Simulation summary

Q: What does DFT-HSE06 give for substitutional Bi on the Zn site (Bi_{Zn}) in zinc telluride?
A: The shortest Bi–Te separation, defect charge +1 is 2.94 Å, the bismuth displacement from the lattice site in the +1 charge state is 0.16 Å, the shortest Bi–Te separation, defect charge 0 is 2.91 Å, the bismuth displacement from the lattice site in the 0 charge state is 1.06 Å, the shortest Bi–Zn separation, defect charge -1 is 2.71 Å and the bismuth displacement from the lattice site in the -1 charge state is 1.05 Å.